Simulation summary

trigonal Ti2Nb3Mo4 (space group No. 164) by r2SCAN meta-GGA → enthalpy of formation -0.10 eV atom⁻¹
C11H9N5OS (space group P-1) by r²SCAN+rVV10 → enthalpy of formation 0.01 eV atom⁻¹
orthorhombic W3B (space group No. 63) by r2SCAN meta-GGA → enthalpy of formation -0.12 eV atom⁻¹
CaLaAuGa (space group F-43m) by r2SCAN meta-GGA → enthalpy of formation -0.71 eV atom⁻¹
rhombohedral Ba4NpSe6 (space group No. 167) by r²SCAN+rVV10 → enthalpy of formation -2.21 eV atom⁻¹
monoclinic Sr2RhSbO6 (space group No. 14) by r2SCAN meta-GGA → enthalpy of formation -2.13 eV atom⁻¹
Y2HfIr4Si3 (space group P-4m2) by r2SCAN meta-GGA → enthalpy of formation -1.12 eV atom⁻¹
tetragonal Ba2Au3Sn4Sb (space group No. 115) by r2SCAN meta-GGA → enthalpy of formation -0.57 eV atom⁻¹
rhombohedral Ba2Pd3Sn (space group No. 166) by r2SCAN meta-GGA → enthalpy of formation -0.64 eV atom⁻¹
monoclinic TlHgSnBr5 (space group No. 15) by r²SCAN+rVV10 → enthalpy of formation -0.70 eV atom⁻¹
cubic Ac3SnN (space group No. 221) by r²SCAN+rVV10 → enthalpy of formation -0.97 eV atom⁻¹
orthorhombic Ca3IrIn (space group No. 69) by r2SCAN meta-GGA → enthalpy of formation -0.41 eV atom⁻¹